DFT results

Calculations on vanadium (V, which isn't a vacancy) on In's site in bixbyite In2O3 (Ia-3) (charge +1, spin 1/2, on the In site with 6 O at a mean 2.19 Å, about C2 symmetry, nucleus: In with 6 O at 2.13 to 2.26 Å, 3.35 Å from the atom with the most spin, mean of 2 alike) with DFT-HSE06 (remark: the sign means little, as η is near 1) yield a quadrupole coupling eQVzz/h of ¹¹⁵In of 94.9 MHz and a field-gradient asymmetry η of 0.94.